Computed values

SrPd$_2$InSn intermetallic (P4/nmm) was studied in DFT-r2SCAN, where its lowest q = 0 optical phonon frequency ν$_{opt}$ (minus sign if imaginary) equals 16.46 1/cm.
PdNiGeSi (Pmn2$_1$) was studied in PET-OMat-S (machine-learned potential), where its lowest q = 0 optical phonon frequency ν$_{opt}$ (minus sign if imaginary) equals 94.20 1/cm.
Within EAM (force field), ZrPd3 (I4/mmm) is found to have a lowest q = 0 optical phonon frequency ν$_{opt}$ (minus sign if imaginary) of 118.1 1/cm.
Within EAM (force field), Pd$_3$Au$_4$ intermetallic (Immm) is found to have a lowest q = 0 optical phonon frequency ν$_{opt}$ (minus sign if imaginary) of 36.44 1/cm.
Within DFT-PBEsol, CaPd4Sn2 (I4/mcm) is found to have a lowest q = 0 optical phonon frequency ν$_{opt}$ (minus sign if imaginary) of 42.73 1/cm.
Sc$_3$HfCu$_2$ intermetallic (P4mm) was studied in DFT-PBEsol, where its lowest q = 0 optical phonon frequency ν$_{opt}$ (minus sign if imaginary) equals 75.27 1/cm.
ZrTi$_4$Co intermetallic (P4/mmm) was studied in MACE-MPA-0 (machine-learned potential), where its lowest q = 0 optical phonon frequency ν$_{opt}$ (minus sign if imaginary) equals 77.48 1/cm.
CaCu$_3$ intermetallic (R-3m) was studied in PET-MAD-S 1.6 (machine-learned potential), where its lowest q = 0 optical phonon frequency ν$_{opt}$ (minus sign if imaginary) equals 89.64 1/cm.
Within PET-OMat-S (machine-learned potential), Nb$_6$Mo$_5$Pt intermetallic (Immm) is found to have a lowest q = 0 optical phonon frequency ν$_{opt}$ (minus sign if imaginary) of 105.9 1/cm.
Within DFT-PBEsol, RbCl3 (P-1) is found to have a lowest q = 0 optical phonon frequency ν$_{opt}$ (minus sign if imaginary) of 23.10 1/cm.
Within DFT-PBEsol, WFe2Al (P4/mmm) is found to have a lowest q = 0 optical phonon frequency ν$_{opt}$ (minus sign if imaginary) of 174.4 1/cm.
HfSn$_2$S$_4$Se$_2$ (C2/m) was studied in PET-OMat-S+D3(BJ) (machine-learned potential), where its lowest q = 0 optical phonon frequency ν$_{opt}$ (minus sign if imaginary) equals 38.92 1/cm.